Simulation summary

With r2SCAN shifted to the HSE06 gap, we obtain for PuFeTlO6 (No. 163) a refractive index at 589 nm (E ⊥ c) of 3.21 and a refractive index at 589 nm for light polarized along c of 2.45.
With r2SCAN with spin–orbit coupling, we obtain for Ga2SrBr4 (No. 12) a r2SCAN Eg w/ SOC of 2.72 eV.
Calculations on Al4Au3La (No. 123) with r²SCAN yield a volume-normalised absorption cross-section of a small spherical particle in water over 400–700 nm of 21 μm²/μm³ and a volume-normalised absorption cross-section of a small spherical particle in water over 700–1350 nm of 4.8 μm²/μm³.
With r²SCAN, we obtain for Nb2Ta8Ti (No. 12) an electric field gradient Vzz at Ti of 0.17 ×10²¹ V/m², an asymmetry parameter of the electric field gradient at Ti of 0.72, a size of the Ti NMR quadrupolar coupling CQ of 0.991 MHz, a highest-frequency Ti NQR line of 0.201 MHz, an electric field gradient Vzz at Nb of -2.32 ×10²¹ V/m² and an asymmetry parameter of the electric field gradient at Nb of 0.41.
Calculations on Mo2RuS4 (No. 2) with HSE yield a theoretical minimum direct energy gap of 1.07 eV and a theoretical Eg (with SOC) of 1.07 eV.
With r2SCAN+rVV10, we obtain for Tl4Mg3Cl10 (I4/mmm) a theoretical bandgap of 4.49 eV.
With r2SCAN+rVV10, we obtain for GaInZnTe2Se2 (No. 1) a Se 4p orbital occupancy per atom of 4.6 and a DOS-weighted average of E − E_VBM over occupied Se 4p states of -2.60 eV.
Calculations on ZnPd9Mn2 (No. 123) with r²SCAN yield a largest on-site spin moment (sphere-integrated) of 4.17 μ_B.